When an N atom (bonded to 1 Al at 1.81 Å and 3 Ga at 1.92 to 2.02 Å; 2.0 Å from the defect's centre; 1.5 Å into the Al0.25Ga0.75N from the interface at the metal face (0001) of Al0.25Ga0.75N) at a Ga dangling bond (backed by three N) (charge 0; spin moment 1 μB; 0.5 Å into the Al0.25Ga0.75N from the interface at the metal face (0001) of Al0.25Ga0.75N) in a stack of SiO2 on the polar faces of Al0.25Ga0.75N is calculated with PBEsol ΔSCF on HSE06 geometries (remark: atoms' shifts narrowly missed their lab check; one small model of the interface), the N 1s initial-state shift referenced to the same atom without the defect is 0.00 eV and the ΔEB^final(N 1s), screening term only, vs. the same atom without the defect is -0.13 eV. We ran r2SCAN ΔSCF on r2SCAN+rVV10 geometries on an N atom (bonded to 2 C and Si, and to Ta of the surface; one of 2 alike) of intact adsorbed SiH(NMe2)3 on clean, distorted cubic TaN(100) surface (adsorbed at an areal density of 0.65/nm²) (remark: its lab check passed, but had no case like this; the thin slab distorts; the surface is metastable, as it has a lower form; the slab is probably too thin, so it may be 0.4 eV off) and found that its initial-state part of BE(N 1s) − BE(substrate N 1s) is -0.21 eV. We ran r2SCAN ΔSCF on r2SCAN+rVV10 geometries on an N atom (in F2N; bonded to 2 F, and to Ge of the surface) of reacted NF3 (split into F2N (on Ge) and F (on Ge)) on Ge(100)-(2×1) with one OH and one H coadsorbed on each dimer in a non-alternating arrangement along the row (adsorbed at an areal density of 0.78/nm²) (remark: not checked against measurements; other products may be lower) and found that its N 1s binding-energy shift excluding final-state relaxation, relative to N coordinated to 3 F in gaseous NF₃ is -3.52 eV. When an N atom (in C8H24N4Ta; bonded to 2 C and Ta) of the adsorbed product of the step Ta(NMe2)5 → Ta(NMe2)4* + NMe2* on bare Ru(0001) slab (adsorbed at an areal density of 0.99/nm²) is calculated with r2SCAN ΔSCF on r2SCAN+rVV10 geometries (remark: not checked against measurements; the product may have lower forms), the initial-state part of the N 1s shift (relative to N bonded to 2 C and Ta in gaseous Ta(NMe2)5, a mean over 5 such atoms, after adding the adsorbate-free surface's work function) is 2.04 eV.